underdense amorphous InGaZnO4 of density 4.75 g/cm³, O atom (bonded to 1 In, 1 Ga and 1 Zn; 2.86 Å from the defect) at interstitial H (charge -1; as H on metal; nearest metals Ga at 1.6 Å, In at 2.2 Å, Zn at 3.5 Å, Zn at 3.8 Å and In at 4.0 Å) by LAK on r²SCAN geometries (remark: such values missed their lab check; a learned potential made the glass; usually not the lowest form at this charge) → ¹⁷O quadrupole coupling C_Q (eQV_zz/h) 4.53 MHz